r2SCAN run on LaNi2Ge [R-3m] finished: Ge 4s orbital occupancy per atom = 1.4, occupied Ge 4s band center relative to the Fermi level = -9.53 eV, Ge 4p orbital occupancy per atom = 3.2, occupied Ge 4p band center relative to the Fermi level = -3.47 eV
r2SCAN run on Pd5Cu7 [C2/m] finished: Pd 4d orbital occupancy per atom = 9.5, occupied Pd 4d band center relative to the Fermi level = -2.72 eV, Cu 3d orbital occupancy per atom = 9.8, occupied Cu 3d band center relative to the Fermi level = -2.40 eV
r2SCAN run on Ta5B2As [I4/mcm] finished: As 4p orbital occupancy per atom = 3.5, occupied As 4p band center relative to the Fermi level = -5.59 eV
r2SCAN run on Zr4Ni3Pt [Pmm2] finished: Zr 4d orbital occupancy per atom = 3.1, occupied Zr 4d band center relative to the Fermi level = -2.33 eV, Ni 3d orbital occupancy per atom = 8.8, occupied Ni 3d band center relative to the Fermi level = -2.31 eV, Pt 5d orbital occupancy per atom = 8.8, occupied Pt 5d band center relative to the Fermi level = -4.42 eV
r2SCAN+rVV10 run on UNI [P4/nmm] finished: U 6d orbital occupancy per atom = 1.8, occupied U 6d band center relative to the Fermi level = -4.48 eV, U 5f orbital occupancy per atom = 2.8, occupied U 5f band center relative to the Fermi level = -1.43 eV, N 2p orbital occupancy per atom = 3.7, occupied N 2p band center relative to the Fermi level = -4.11 eV
r2SCAN run on BaAu4Sn12 [Im-3] finished: Sn 5p orbital occupancy per atom = 2.7, occupied Sn 5p band center relative to the Fermi level = -2.84 eV
r2SCAN run on La3Ge7 [Cmmm] finished: Ge 4p orbital occupancy per atom = 2.5, occupied Ge 4p band center relative to the Fermi level = -2.41 eV
r2SCAN run on K2LiBe2F7 [P-421m] finished: K 3p orbital occupancy per atom = 6.0, occupied K 3p band centre relative to the VBM = -8.88 eV, F 2p orbital occupancy per atom = 5.7, occupied F 2p band centre relative to the VBM = -1.21 eV
r2SCAN+rVV10 run on W(PO4)2 [P-3m1] finished: W 5d orbital occupancy per atom = 3.1, occupied W 5d band centre relative to the VBM = -5.81 eV, P 3p orbital occupancy per atom = 1.1, occupied P 3p band centre relative to the VBM = -5.42 eV, O 2p orbital occupancy per atom = 4.9, occupied O 2p band centre relative to the VBM = -3.26 eV
r2SCAN run on Zr2PtGe2 [P4/mbm] finished: Ge 4p orbital occupancy per atom = 2.9, occupied Ge 4p band center relative to the Fermi level = -4.27 eV
r2SCAN run on ScVSn [P4/nmm] finished: Sn 5p orbital occupancy per atom = 3.4, occupied Sn 5p band center relative to the Fermi level = -2.52 eV
r2SCAN run on Ca3UZr2N6 [C2/m] finished: N 2p orbital occupancy per atom = 4.3, occupied N 2p band center relative to the Fermi level = -3.86 eV
r2SCAN run on Mg2Ag4Ga5 [Immm] finished: Ag 4d orbital occupancy per atom = 9.8, occupied Ag 4d band center relative to the Fermi level = -5.61 eV, Ga 4s orbital occupancy per atom = 1.3, occupied Ga 4s band center relative to the Fermi level = -6.45 eV, Ga 4p orbital occupancy per atom = 2.5, occupied Ga 4p band center relative to the Fermi level = -3.56 eV
r2SCAN run on V4Ir5Zn [P4/mmm] finished: V 3d orbital occupancy per atom = 3.8, occupied V 3d band center relative to the Fermi level = -2.39 eV, Ir 5d orbital occupancy per atom = 8.0, occupied Ir 5d band center relative to the Fermi level = -3.45 eV, Zn 3d orbital occupancy per atom = 10, occupied Zn 3d band center relative to the Fermi level = -7.28 eV
r2SCAN+rVV10 run on C2H5K2NO5S2 [P21/c] finished: N 2p orbital occupancy per atom = 3.8, occupied N 2p band centre relative to the VBM = -8.00 eV, H 1s orbital occupancy per atom = 0.5, occupied H 1s band centre relative to the VBM = -6.84 eV, S 3p orbital occupancy per atom = 3.0, occupied S 3p band centre relative to the VBM = -2.06 eV
r2SCAN run on Zr2VZnN [P4/mmm] finished: N 2p orbital occupancy per atom = 4.1, occupied N 2p band center relative to the Fermi level = -5.35 eV